{"formula": "hexagonal W₂TaC₃(11-20) slab", "sg": "P-6m2, no. 187", "case": "4.4-Å-thick slab", "xc": "DFT (PBEsol)", "mean distance to the nearest neighbour [Å]": 2.080, "distance between the film's outermost nuclei [Å]": 2.845, "shortest distance between two atoms [Å]": 2.035}
{"formula": "monoclinic ordered Sn₀.₅Ge₀.₅", "sg": "Cm, no. 8", "case": "phosphorus-on-germanium substitution (site 1 of 5), 1 in every 15 substituted", "xc": "DFT (PBEsol)", "density of states within about 0.4 eV of the Fermi level [states/eV per atom]": 0.218}
{"formula": "orthorhombic BN", "sg": "Fmm2, no. 42", "case": "2D form, 2 layers thick", "xc": "rev-vdW-DF2", "mean electron mass [electron masses]": 0.45}
{"formula": "trigonal GaCCl", "sg": "P-3m1, no. 164", "xc": "rev-vdW-DF2", "lattice constant a [Å]": 3.317, "lattice constant c [Å]": 9.753}